First-principles data

The reaction Ru(tmm)(CO)3 → C7H5O3Ru* + H* (by C-H scission; Ru(tmm)(CO)3 = tricarbonyl(trimethylenemethane)ruthenium) at a full inhibitor layer of acetylacetone (enol) (bound by Hacac → C5H7O2* + ½ H2; 2.7 per nm²) on clean (110) surface of tungsten (1.48 nm² cell, gas at 10 Pa) was studied in transition-state theory on r2SCAN+rVV10 (remark: not checked against measurements; an unconfirmed saddle; assumes that the H is carried off; the top may be a constrained point on the way into the layer; with estimated vibrations), where its log10 of the site-normalised net rate (s⁻¹) at 150 °C, parallel reactions not considered equals -24.8, its log10 of the site-normalised net rate (s⁻¹) at 250 °C, parallel reactions not considered equals -20.7 and its log10 of the site-normalised net rate (s⁻¹) at 350 °C, parallel reactions not considered equals -17.9.
Within transition-state theory on ωB97M-V//r2SCAN+rVV10, the reaction O-[C3H9Si]* + GaMe3 → O-GaMe2* + [C3H9Si]Me (GaMe3 = trimethylgallium) at a full inhibitor layer of (dimethylamino)trimethylsilane (bound by SiMe3(NMe2) + H* → SiC3H9* + C2H7N; 2.5 per nm²) on amorphous HfO2 with 6.7×10¹⁴ OH/cm² (1.19 nm² cell, gas at 10 Pa) (remark: not checked against measurements; one patch of a glass that a learned potential made; with estimated vibrations) is found to have a log10 of the site-normalised net rate (s⁻¹) at 150 °C, parallel reactions not considered of -23.7, a log10 of the site-normalised net rate (s⁻¹) at 250 °C, parallel reactions not considered of -19.8 and a log10 of the site-normalised net rate (s⁻¹) at 350 °C, parallel reactions not considered of -17.1.
The reaction HfCl4 → HfCl3* + Cl* at a full inhibitor layer of 1,3-diisopropylimidazol-2-ylidene (bound by IiPr → C9H15N2* + ½ H2; 1.9 per nm²), less one molecule per cell, on clean (0001) surface of ruthenium (1.57 nm² cell, gas at 10 Pa) was studied in transition-state theory on optB88-vdW//r2SCAN+rVV10 (remark: not checked against measurements; the product can fall back, so it assumes a further step that takes 1 s; with estimated vibrations), where its log10 of the site-normalised net rate (s⁻¹) at 150 °C, parallel reactions not considered equals -0.5, its log10 of the site-normalised net rate (s⁻¹) at 250 °C, parallel reactions not considered equals -0.3 and its log10 of the site-normalised net rate (s⁻¹) at 350 °C, parallel reactions not considered equals -0.2.
Within transition-state theory on optB88-vdW//r2SCAN+rVV10, the reaction O-H* + SiH2I2 → O-SiHI2* + H2 at a full inhibitor layer of (dimethylamino)trimethylsilane (bound by SiMe3(NMe2) + H* → SiC3H9* + C2H7N; 2.8 per nm²) on amorphous SiO2 with 4.1 OH per nm² (1.45 nm² cell, gas at 10 Pa) (remark: not checked against measurements; one patch of a glass that a learned potential made; the slab has a lower form; with estimated vibrations) is found to have a log10 of the site-normalised net rate (s⁻¹) at 250 °C, parallel reactions not considered of -18.1, a log10 of the site-normalised net rate (s⁻¹) at 400 °C, parallel reactions not considered of -14.3 and a log10 of the site-normalised net rate (s⁻¹) at 550 °C, parallel reactions not considered of -11.9.
The reaction [C8H17O3P]H* + MoO2Cl2 → [C8H17O3P]MoOCl2(OH)* at a full inhibitor layer of octylphosphonic acid (bound by OctPO3H2 → PC8H18O3* + ½ H2; 5.0 per nm²) on clean TiN(100) surface (1.78 nm² cell, gas at 10 Pa) was studied in transition-state theory on r2SCAN+rVV10 (remark: not checked against measurements; from a constrained structure, not a true saddle; the product can fall back, so it assumes a further step that takes 1 s; the top may be a constrained point on the way into the layer; the top may be too high; with estimated vibrations), where its log10 of the site-normalised net rate (s⁻¹) at 250 °C, parallel reactions not considered equals 1.7, its log10 of the site-normalised net rate (s⁻¹) at 400 °C, parallel reactions not considered equals 0.5 and its log10 of the site-normalised net rate (s⁻¹) at 550 °C, parallel reactions not considered equals -2.0.
The reaction HfCl4 → HfCl3* + Cl* at a full inhibitor layer of hexafluoroacetylacetone (enol) (bound by Hhfac → C5HO2F6* + ½ H2; 2.7 per nm²) on bare Cu(111) (1.48 nm² cell, gas at 10 Pa) was studied in transition-state theory on rev-vdW-DF2//r2SCAN+rVV10 (remark: not checked against measurements; from a constrained structure, not a true saddle; the inhibitors move aside, over an unknown barrier; the top may be a constrained point on the way into the layer; with estimated vibrations), where its log10 of the site-normalised net rate (s⁻¹) at 150 °C, parallel reactions not considered equals -8.9, its log10 of the site-normalised net rate (s⁻¹) at 250 °C, parallel reactions not considered equals -7.1 and its log10 of the site-normalised net rate (s⁻¹) at 350 °C, parallel reactions not considered equals -5.8.